N12 predicts that the (010) surface of BaCo2Ga5 (space group Immm) (13.7 Å film) has a DOS within ~0.2 eV of EF of 0.551 states/eV per atom.
DFT (LDA) predicts that a (110) film of CoPt₅ (~8 Å thick ({100} of the parent cubic lattice), outermost Co replaced by Ni) has a computed E_gap of 0.00 eV.
DFT-HSE06 predicts that Li₂O(110) (space group Fm3̄m) (14.6 Å thin film) has an electron affinity (EA) of 1.09 eV.
HSEsol gives MgNb₂Ir₂ (space group P4/mbm) a computed E_gap of 0.00 eV.
DFT-PBEsol predicts that Zr₄CoGa(101) (space group P4/mcc) (8.3 Å thin film) has a WF of 3.72 eV.
DFT-PBEsol predicts that In2Al3Sb5 (space group I-4m2) has an elastic modulus C13 of 37.61 GPa, an elastic modulus C33 of 71.10 GPa, an elastic modulus C44 of 32.47 GPa, a VRH Poisson's ratio of 0.280, an empirically predicted hardness HV of 3.828 GPa and a longitudinal wave velocity of the polycrystalline aggregate of 4.120 km/s.
PET-MAD-S 1.6 (machine-learned potential) gives the neutral Ca self-interstitial in Ba₅Ca (space group P4/mmm) (24-atom supercell, Ca-rich conditions) an energy of formation of 1.54 eV.
DFT-PBEsol gives W substituting for V (7-fold site) in NiV2O6 (space group Amm2) (1 in 8) a lattice constant a of 5.166 Å, a b of 5.369 Å, a c of 9.193 Å, a mean shortest interatomic distance from the doping site of 1.697 Å and a volume change per atom of 1.237 %.